Computed values

DFT-r2SCAN gives the hydrogen-yttrium pair (H(i)–Y(Hf)) in ordered Hf0.5Zr0.5O2 [Pc] (-2 charge state, polar o-phase, Hf and Zr ordered on alternate (001) planes) (remark: such values missed their lab check, which had only other elements; the frozen core may make Hf's shifts 10 to 20% too large) an initial-state Hf 4f BE shift vs. pristine bulk (one atom, 2.7 Å from defect center) of -0.18 eV. rev-vdW-DF2 gives monatomic chlorine adsorbed on the (110) facet of IrAl terminated by both Al and Ir after uptake of 3.9 iodine adatoms per square nanometer (slab cell with a surface area of 1.02 nm²) (remark: this method missed its lab check on clean surfaces) a surface binding energy of the adsorbate, E_b (negative if bound) of -2.97 eV and a shift in adsorption energy vs. the clean surface (positive if weaker) of 0.33 eV. HSE06 at r2SCAN's lattice gives the vacancy-sulfur pair (V(Ga)–S(As)) in CuAu-I ordered In0.5Ga0.5As (In and Ga in alternate (001) planes (the real alloy is mostly random), charge -2, Cs symmetry, local vibrational mode: the 2nd highest of 2) a vibrational wavenumber in the harmonic approximation using a cell with 64 sites and a single k point of 287 cm^-1. rev-vdW-DF2 gives a bilayer of PtSSe (Se-Pt-S from the bottom) on PtSe2 in AbC BcA stacking (sites lettered from the bottom, anions in capitals, strained to a common lattice) (remark: not checked against measurements) a VBM relative to the vacuum level above of -6.197 eV and an E_CBM w.r.t. the vacuum above the top surface of -5.359 eV. LAK on r2SCAN geometries predicts that an O atom (bonded to 1 Ga and 2 Zn; 2.92 Å from the defect) at interstitial H (charge +1; as a hydroxyl; nearest metals Ga at 2.4 Å, Ga at 2.8 Å, Ga at 2.8 Å, Zn at 2.8 Å and Ga at 2.9 Å) in amorphous 1:2:1 indium-gallium-zinc oxide (remark: such values missed their lab check; a learned potential made the glass; includes a lasting rearrangement of the glass) has a NQCC C_Q for ¹⁷O of 4.61 MHz. harmonic transition-state theory on RPBE//rev-vdW-DF2 gives the reaction Rh(EtCp)(chd)* → Rh(cyclo[CH2CHCHCHCHCH])(EtCp)* + H* on Rh(211) precovered with 1.1 (EtCp) per nm² (1.78 nm² cell, chd: 1,3-cyclohexadiene) (remark: an adsorbate's ring lies on the surface, and has nearly left its metal; may be too fast, as any rise to the separated fragments isn't counted; the reactant is unbound in this method, so this means little) a log10(k_f/s⁻¹) at 200 °C of 9.3, a log10(k_f/s⁻¹) at 300 °C of 10.1 and a log10(k_f/s⁻¹) at 400 °C of 10.6. DFT-HSE06 predicts that a tellurium substitutional on oxygen in alpha-aluminum oxide (total magnetic moment 1 μB for q = +1 and 0 μB for q = 0) (remark: such values missed their lab check) has a reorganisation energy λ for q = +1, starting at the q = 0 equilibrium geometry of 1.29 eV, a HR factor, q = +1, starting at the q = 0 geometry of 29, a ħΩ (charge +1, +1/0 configuration coordinate) of 35 meV, a reorganisation energy λ for q = 0, starting at the q = +1 equilibrium geometry of 1.40 eV, a HR factor, q = 0, starting at the q = +1 geometry of 33 and a ħΩ (charge 0, +1/0 configuration coordinate) of 34 meV. PBE0-D3(BJ)//ωB97X-D3(BJ) gives the gas-phase dissociative ionization e⁻ + Hf(OMe)4(PMe3) → Hf(OMe)4⁺ + PMe3 + 2 e⁻ (remark: not checked against measurements) a 0 K thermochemical threshold energy of 9.47 eV.